First-principles data

[PBEsol] Ti-site-substituted SrTiO₃ in the perovskite structure (3 Hf per 8 f.u.), single SQS realization, relaxed to zero stress then held at constant strain, P1 symmetry, a ≤ b ≤ c in the pseudocubic frame, monodomain state at 0 K (remark: the same calculation in r2SCAN+rVV10 missed its lab check; seems to include a switch that may be irreversible; the cell is polar, so this may be a frozen ferroelectric's response; omits the quantum motion that keeps real SrTiO3 non-polar): relative permittivity ε_r in the b direction from the D–E chord between ±1 MV/cm = 195, induced polarization along b at 1 MV/cm (stiffer sense) = 5.07 μC/cm2, W_st (1 MV/cm, E ∥ b, stiffer sense) = 2.40 J/cm³, electric-field-induced polarisation under 1 MV/cm in the more polarisable sense of the b axis = 29.20 μC/cm2, stored energy density U under an electric field of 1 MV/cm in the more polarizable sense along b = 7.02 J/cm³
[PBEsol] rutile TiO2, (110) film strained 25% of the way to the lattice of SnO2, space group Ima2, the ideal rutile cell's axes a ≤ b, single domain at 0 K and fixed strain (remark: the same calculation in r2SCAN+rVV10 missed its lab check; functionals disagree on whether it's polar; the field probably drives it into or near another form; the cell is polar, so this may be a frozen ferroelectric's response; undoped rutile TiO2 comes out much too soft): ΔD/(ε_0 ΔE) normal to the film between E = ±1 MV/cm = 189, out-of-plane induced polarization at 1 MV/cm = 16.69 μC/cm2, out-of-plane W_st at 1 MV/cm = 9.68 J/cm³
[r²SCAN+rVV10 with PBEsol's Born charges and ε∞] Hf-substituted anatase TiO₂ (1 Hf on Ti sites per 16 formula units), stress-free, space group P-4m2, the ideal anatase cell's axes a ≤ b, single domain at 0 K and fixed strain (remark: this method missed its lab check): relative permittivity ε_r in the b direction from the D–E chord between ±1 MV/cm = 60.9, electric-field-induced polarisation in the b direction under 1 MV/cm = 5.31 μC/cm2, energy stored per unit volume in a 1 MV/cm field parallel to b = 2.63 J/cm³
[LDA] rutile TiO₂ with 1 Al_Ti and 1 H_i per 8-f.u. cell, lowest-energy configuration found, (101) film epitaxially strained to IrO₂, space group P1, ideal rutile axes, single domain at 0 K and constant strain (remark: the same calculation in r2SCAN+rVV10 missed its lab check; for one orientation of the dopants; undoped rutile TiO2 comes out much too soft): ΔD/(ε_0 ΔE) normal to the film between E = ±1 MV/cm = 114, electric-field-induced polarisation at 1 MV/cm along the stiffer of the two film-normal directions = 9.85 μC/cm2, stored energy density at an out-of-plane field of 1 MV/cm in the stiffer direction = 4.75 J/cm³
[r²SCAN+rVV10 with PBEsol's Born charges and ε∞] perovskite-phase BaSnO₃, +2% biaxially strained (001) film, P4/mmm structure, pseudo-cubic axes a ≤ b, single-domain fixed-strain response at 0 K (remark: not checked against measurements): ΔD/(ε_0 ΔE) normal to the film between E = ±1 MV/cm = 17.4, out-of-plane induced polarization at 1 MV/cm = 1.45 μC/cm2, out-of-plane W_st at 1 MV/cm = 0.73 J/cm³
[LDA] rutile-type TiO₂ with 2 Sc and 1 Mo substituted on the Ti sublattice per 8-formula-unit cell, Imm2 symmetry, lowest in energy of the configurations tested, zero-stress cell, axes as in ideal rutile (a ≤ b), single domain at constant strain and 0 K (remark: the same calculation in r2SCAN+rVV10 missed its lab check; the cell is polar, so this may be a frozen ferroelectric's response; undoped rutile TiO2 comes out much too soft): relative permittivity ε_r in the b direction from the D–E chord between ±1 MV/cm = 51.7, induced polarization along b at 1 MV/cm (stiffer sense) = 4.48 μC/cm2, W_st (1 MV/cm, E ∥ b, stiffer sense) = 2.21 J/cm³, electric-field-induced polarisation under 1 MV/cm in the more polarisable sense of the b axis = 4.50 μC/cm2, stored energy density U under an electric field of 1 MV/cm in the more polarizable sense along b = 2.22 J/cm³
[PBEsol] anatase-structured TiO₂, single-domain C2/m phase at 0 K, (101) thin film with +0.5% in-plane biaxial strain, axes as in undistorted anatase, strain held fixed (remark: the same calculation in r2SCAN+rVV10 missed its lab check): ΔD/(ε_0 ΔE) normal to the film between E = ±1 MV/cm = 55.6, out-of-plane induced polarization at 1 MV/cm = 4.83 μC/cm2, out-of-plane W_st at 1 MV/cm = 2.40 J/cm³
[LDA] RP-structured Sr₃Ti₂O₇, monodomain I4/mmm phase under (001) epitaxial strain of -1%, referred to ideal Ruddlesden-Popper axes a ≤ b, fixed-strain response at 0 K (remark: the same calculation in r2SCAN+rVV10 missed its lab check; its symmetry isn't settled): ΔD/(ε_0 ΔE) normal to the film between E = ±1 MV/cm = 29.8, out-of-plane induced polarization at 1 MV/cm = 2.55 μC/cm2, out-of-plane W_st at 1 MV/cm = 1.27 J/cm³
[PBEsol] rutile-structured TiO₂ with In-for-Ti and Cl-for-O substitutions (1 and 1, respectively, per 8-f.u. supercell), most stable configuration found, fully relaxed cell, monoclinic Cm, parent rutile axes with a ≤ b, monodomain, constant strain, T = 0 K (remark: the same calculation in r2SCAN+rVV10 missed its lab check; seems to include a switch that may be irreversible; the cell is polar, so this may be a frozen ferroelectric's response; undoped rutile TiO2 comes out much too soft): large-signal permittivity along a over ±1 MV/cm = 106, change in a-axis polarization from 0 to 1 MV/cm for the field polarity with the smaller response = 6.47 μC/cm2, energy storage density at 1 MV/cm along the a axis, in the stiffer sense = 2.93 J/cm³, change in a-axis polarization from 0 to 1 MV/cm for the field polarity with the larger response = 12.04 μC/cm2, capacitive energy density at an a-axis electric field of 1 MV/cm with the softer polarity = 3.07 J/cm³
[r²SCAN+rVV10 with PBEsol's Born charges and ε∞] rutile TiO2 with 2 Al for Ti and 1 O vacancy in 16 formula units, lowest arrangement found, (110) film at -2% biaxial strain, space group Fmm2, the ideal rutile cell's axes a ≤ b, single domain at 0 K and fixed strain (remark: this method missed its lab check; the rutile cell can't hold a distortion that may lower it; for one orientation of the dopants; the cell is polar, so this may be a frozen ferroelectric's response; undoped rutile TiO2 comes out much too soft): ΔD/(ε_0 ΔE) normal to the film between E = ±1 MV/cm = 50.2, electric-field-induced polarisation at 1 MV/cm along the stiffer of the two film-normal directions = 3.42 μC/cm2, stored energy density at an out-of-plane field of 1 MV/cm in the stiffer direction = 1.65 J/cm³
[LDA] perovskite-phase LaAlO₃, (111) film biaxially strained by -2%, C2/m structure, pseudo-cubic cell with a ≤ b ≤ c, single domain, clamped at constant strain, 0 K (remark: not checked against measurements): ΔD/(ε_0 ΔE) normal to the film between E = ±1 MV/cm = 24.2, out-of-plane induced polarization at 1 MV/cm = 2.05 μC/cm2, out-of-plane W_st at 1 MV/cm = 1.03 J/cm³
[PBEsol] rutile-type GeO₂, stress-free, space group P42/mnm, the ideal rutile cell's axes a ≤ b, single domain at 0 K and fixed strain (remark: the same calculation in r2SCAN+rVV10 missed its lab check): relative permittivity ε_r in the b direction from the D–E chord between ±1 MV/cm = 15.8, electric-field-induced polarisation in the b direction under 1 MV/cm = 1.31 μC/cm2, energy stored per unit volume in a 1 MV/cm field parallel to b = 0.66 J/cm³
[PBEsol] rutile-phase TiO₂ containing 2 Al in place of Ti and 1 vacant O site per 16 formula units, most stable of the configurations considered, (110) layer coherent with RuO₂, sp. gr. Cm, a ≤ b (ideal rutile axes), single domain at 0 K, cell shape and volume fixed (remark: the same calculation in r2SCAN+rVV10 missed its lab check; the rutile cell can't hold a distortion that may lower it; for one orientation of the dopants; the cell is polar, so this may be a frozen ferroelectric's response; undoped rutile TiO2 comes out much too soft): ΔD/(ε_0 ΔE) normal to the film between E = ±1 MV/cm = 63.0, electric-field-induced polarisation at 1 MV/cm along the stiffer of the two film-normal directions = 5.36 μC/cm2, stored energy density at an out-of-plane field of 1 MV/cm in the stiffer direction = 2.67 J/cm³
[PBEsol] perovskite SrTiO3 with 7 Hf for Ti in 8 formula units, one quasi-random cell, stress-free, space group P-1, pseudocubic axes a ≤ b ≤ c, single domain at 0 K and fixed strain (remark: not checked against measurements; omits the quantum motion that keeps real SrTiO3 non-polar): relative permittivity ε_r in the b direction from the D–E chord between ±1 MV/cm = 49.7, electric-field-induced polarisation in the b direction under 1 MV/cm = 4.31 μC/cm2, energy stored per unit volume in a 1 MV/cm field parallel to b = 2.10 J/cm³
[LDA] rutile TiO2 with 1 Al for Ti and 1 Ta for Ti in 8 formula units, lowest arrangement found, (110) film at 0% biaxial strain, space group Cm, the ideal rutile cell's axes a ≤ b, single domain at 0 K and fixed strain (remark: the same calculation in r2SCAN+rVV10 missed its lab check; for one orientation of the dopants; seems to include a switch that may be irreversible; the cell is polar, so this may be a frozen ferroelectric's response; undoped rutile TiO2 comes out much too soft): ΔD/(ε_0 ΔE) normal to the film between E = ±1 MV/cm = 187, electric-field-induced polarisation at 1 MV/cm along the stiffer of the two film-normal directions = 11.59 μC/cm2, stored energy density at an out-of-plane field of 1 MV/cm in the stiffer direction = 5.57 J/cm³
[PBEsol] anatase-phase TiO₂ with 1 Ti replaced by Mg and 2 O replaced by F in a cell of 8 formula units, lowest-energy configuration found, relaxed at zero stress, space group Cm, ideal anatase axes a ≤ b, single domain, clamped, 0 K (remark: the same calculation in r2SCAN+rVV10 missed its lab check): large-signal permittivity along a over ±1 MV/cm = 60.2, change in a-axis polarization from 0 to 1 MV/cm for the field polarity with the smaller response = 5.12 μC/cm2, energy storage density at 1 MV/cm along the a axis, in the stiffer sense = 2.48 J/cm³, change in a-axis polarization from 0 to 1 MV/cm for the field polarity with the larger response = 5.37 μC/cm2, capacitive energy density at an a-axis electric field of 1 MV/cm with the softer polarity = 2.65 J/cm³
[r²SCAN+rVV10 with PBEsol's Born charges and ε∞] perovskite-phase BaTiO₃, (111) film at 0% biaxial strain, space group Cm, pseudocubic axes a ≤ b ≤ c, single domain at 0 K and fixed strain (remark: this method missed its lab check; functionals give different space groups; the cell is polar, so this may be a frozen ferroelectric's response): ΔD/(ε_0 ΔE) normal to the film between E = ±1 MV/cm = 62.2, electric-field-induced polarisation at 1 MV/cm along the stiffer of the two film-normal directions = 4.98 μC/cm2, stored energy density at an out-of-plane field of 1 MV/cm in the stiffer direction = 2.48 J/cm³
[PBEsol] anatase TiO₂ supercell of 8 formula units with 1 Ti replaced by Pb and 1 O vacancy, lowest-energy configuration found, relaxed at zero stress, space group Cm, ideal anatase axes a ≤ b, single domain, clamped, 0 K (remark: the same calculation in r2SCAN+rVV10 missed its lab check; the anatase cell is partly reconstructed; the cell is polar, so this may be a frozen ferroelectric's response): large-signal permittivity along a over ±1 MV/cm = 41.3, ΔP_a at E = 1 MV/cm = 3.56 μC/cm2, W_st (1 MV/cm, E ∥ a) = 1.74 J/cm³
[LDA] perovskite SrTiO3 with 2 interstitial H and 1 Sr vacancy in 4 formula units, lowest arrangement found, stress-free, space group Cm, pseudocubic axes a ≤ b ≤ c, single domain at 0 K and fixed strain (remark: the same calculation in r2SCAN+rVV10 missed its lab check; the cell is polar, so this may be a frozen ferroelectric's response; omits the quantum motion that keeps real SrTiO3 non-polar): large-signal permittivity along a over ±1 MV/cm = 201, change in a-axis polarization from 0 to 1 MV/cm for the field polarity with the smaller response = 15.71 μC/cm2, energy storage density at 1 MV/cm along the a axis, in the stiffer sense = 4.93 J/cm³, change in a-axis polarization from 0 to 1 MV/cm for the field polarity with the larger response = 19.67 μC/cm2, capacitive energy density at an a-axis electric field of 1 MV/cm with the softer polarity = 5.32 J/cm³
[LDA] rutile TiO2 with 1 Al for Ti and 1 interstitial H in 8 formula units, lowest arrangement found, (110) film at 0% biaxial strain, space group P1, the ideal rutile cell's axes a ≤ b, single domain at 0 K and fixed strain (remark: the same calculation in r2SCAN+rVV10 missed its lab check; the cell is polar, so this may be a frozen ferroelectric's response; undoped rutile TiO2 comes out much too soft): ΔD/(ε_0 ΔE) normal to the film between E = ±1 MV/cm = 117, electric-field-induced polarisation at 1 MV/cm along the stiffer of the two film-normal directions = 8.70 μC/cm2, stored energy density at an out-of-plane field of 1 MV/cm in the stiffer direction = 3.79 J/cm³
[PBEsol] (001)-oriented rock-salt SrO/BaO superlattice, 1 and 1 cation planes in turn, stress-free, space group P4mm, pseudocubic axes a ≤ b, single domain at 0 K and fixed strain (remark: not checked against measurements; functionals disagree on whether it's polar; the cell is polar, so this may be a frozen ferroelectric's response): relative permittivity perpendicular to the layers, evaluated between ±1 MV/cm = 24.6, polarization induced by 1 MV/cm (normal to the layers, in the stiffer sense) = 1.90 μC/cm², energy density stored at 1 MV/cm (normal to the layers, in the stiffer sense) = 0.92 J/cm³, polarization induced by 1 MV/cm (normal to the layers, in the softer sense) = 2.29 μC/cm², energy density stored at 1 MV/cm (normal to the layers, in the softer sense) = 1.19 J/cm³
[LDA] rutile-phase TiO₂ containing 2 Al in place of Ti and 1 vacant O site per 8 formula units, (110) layer lattice-matched by strain to MoO₂, lowest in energy of the arrangements tried, space group P1, parent rutile cell axes with a ≤ b, single domain under constant strain at 0 K (remark: the same calculation in r2SCAN+rVV10 missed its lab check; the cell is polar, so this may be a frozen ferroelectric's response; undoped rutile TiO2 comes out much too soft): ΔD/(ε_0 ΔE) normal to the film between E = ±1 MV/cm = 59.9, electric-field-induced polarisation at 1 MV/cm along the stiffer of the two film-normal directions = 4.32 μC/cm2, stored energy density at an out-of-plane field of 1 MV/cm in the stiffer direction = 2.04 J/cm³
[LDA] perovskite-phase BaTiO₃ with Y occupying 1 of the Ti sites and F occupying 1 of the O sites in 8 formula units, most stable configuration found, fully relaxed, P1 symmetry, pseudocubic a ≤ b ≤ c, clamped single-domain values at 0 K (remark: the same calculation in r2SCAN+rVV10 missed its lab check; the field probably drives it into or near another form; the cell is polar, so this may be a frozen ferroelectric's response): large-signal permittivity along a over ±1 MV/cm = 92.8, change in a-axis polarization from 0 to 1 MV/cm for the field polarity with the smaller response = 3.52 μC/cm2, energy storage density at 1 MV/cm along the a axis, in the stiffer sense = 1.68 J/cm³, change in a-axis polarization from 0 to 1 MV/cm for the field polarity with the larger response = 12.73 μC/cm2, capacitive energy density at an a-axis electric field of 1 MV/cm with the softer polarity = 6.78 J/cm³
[PBEsol] Ruddlesden-Popper Ba2ZrO4, (001) film at +2% biaxial strain, space group P42/ncm, the ideal Ruddlesden-Popper cell's axes a ≤ b, single domain at 0 K and fixed strain (remark: not checked against measurements): ΔD/(ε_0 ΔE) normal to the film between E = ±1 MV/cm = 18.8, out-of-plane induced polarization at 1 MV/cm = 1.58 μC/cm2, out-of-plane W_st at 1 MV/cm = 0.79 J/cm³
[LDA] perovskite-phase LaErO₃, stress-free Pnma structure, pseudocubic axes a ≤ b ≤ c, single domain, 0 K, constant strain (remark: not checked against measurements): effective dielectric constant along the c axis over a ±1 MV/cm field range = 46.6, induced polarization ΔP_c (E ∥ c, 1 MV/cm) = 4.04 μC/cm2, stored energy density at 1 MV/cm along the c axis = 2.02 J/cm³
[r²SCAN+rVV10 with PBEsol's Born charges and ε∞] Ge-substituted anatase TiO₂ (1 Ge on Ti sites per 16 formula units), stress-free, space group P-4m2, the ideal anatase cell's axes a ≤ b, single domain at 0 K and fixed strain (remark: this method missed its lab check): relative permittivity ε_r in the b direction from the D–E chord between ±1 MV/cm = 49.5, electric-field-induced polarisation in the b direction under 1 MV/cm = 4.29 μC/cm2, energy stored per unit volume in a 1 MV/cm field parallel to b = 2.15 J/cm³
[PBEsol] perovskite-phase SrZrO₃, film orientation (110), biaxial strain -2%, space group Pnma (No. 62), pseudocubic frame with a ≤ b, single domain, temperature 0 K, constant strain (remark: not checked against measurements): ΔD/(ε_0 ΔE) normal to the film between E = ±1 MV/cm = 36.0, out-of-plane induced polarization at 1 MV/cm = 3.10 μC/cm2, out-of-plane W_st at 1 MV/cm = 1.55 J/cm³
[r²SCAN+rVV10 with PBEsol's Born charges and ε∞] anatase TiO₂ supercell of 24 formula units with 2 Ti replaced by In and 1 O vacancy, lowest arrangement found, stress-free, space group Pmm2, the ideal anatase cell's axes a ≤ b, single domain at 0 K and fixed strain (remark: this method missed its lab check): large-signal permittivity along a over ±1 MV/cm = 64.6, ΔP_a at E = 1 MV/cm = 5.63 μC/cm2, W_st (1 MV/cm, E ∥ a) = 2.61 J/cm³
[LDA] anatase TiO₂ supercell of 12 formula units with 2 Ti replaced by Nd and 1 O vacancy, minimum-energy configuration among those examined, no residual stress, sp. gr. P1, anatase parent-cell axes (a ≤ b), monodomain at constant strain and 0 K (remark: the same calculation in r2SCAN+rVV10 missed its lab check; the anatase cell is partly reconstructed): large-signal permittivity along a over ±1 MV/cm = 27.0, change in a-axis polarization from 0 to 1 MV/cm for the field polarity with the smaller response = 2.28 μC/cm2, energy storage density at 1 MV/cm along the a axis, in the stiffer sense = 1.14 J/cm³, change in a-axis polarization from 0 to 1 MV/cm for the field polarity with the larger response = 2.32 μC/cm2, capacitive energy density at an a-axis electric field of 1 MV/cm with the softer polarity = 1.16 J/cm³
[LDA] (Al + V)-doped rutile TiO₂ (16-f.u. cell, Ti sites substituted with 1 Al and 1 V), most stable configuration found, fully relaxed cell, monoclinic Cm, parent rutile axes with a ≤ b, monodomain, constant strain, T = 0 K (remark: the same calculation in r2SCAN+rVV10 missed its lab check; the cell is polar, so this may be a frozen ferroelectric's response; undoped rutile TiO2 comes out much too soft): effective dielectric constant along the c axis over a ±1 MV/cm field range = 161, induced polarization P_ind at E = 1 MV/cm (along c, stiffer polarity) = 14.12 μC/cm2, energy storage density at 1 MV/cm in the stiffer direction along the c axis = 6.41 J/cm³, dielectric polarization induced by a c-axis bias of 1 MV/cm of the softer polarity = 14.25 μC/cm2, stored energy density at 1 MV/cm along c (softer field polarity) = 6.83 J/cm³
[LDA] anatase-phase TiO₂ with 1 Ti replaced by Al and 1 O replaced by Cl in a cell of 16 formula units, minimum-energy configuration among those examined, no residual stress, sp. gr. P1, anatase parent-cell axes (a ≤ b), monodomain at constant strain and 0 K (remark: the same calculation in r2SCAN+rVV10 missed its lab check; the cell is polar, so this may be a frozen ferroelectric's response): relative permittivity ε_r in the b direction from the D–E chord between ±1 MV/cm = 69.5, induced polarization along b at 1 MV/cm (stiffer sense) = 5.56 μC/cm2, W_st (1 MV/cm, E ∥ b, stiffer sense) = 2.66 J/cm³, electric-field-induced polarisation under 1 MV/cm in the more polarisable sense of the b axis = 6.57 μC/cm2, stored energy density U under an electric field of 1 MV/cm in the more polarizable sense along b = 3.17 J/cm³
[LDA] perovskite LaScO3, (111) film at -2% biaxial strain, space group P21/c, pseudocubic axes a ≤ b ≤ c, single domain at 0 K and fixed strain (remark: not checked against measurements): ΔD/(ε_0 ΔE) normal to the film between E = ±1 MV/cm = 28.0, out-of-plane induced polarization at 1 MV/cm = 2.39 μC/cm2, out-of-plane W_st at 1 MV/cm = 1.19 J/cm³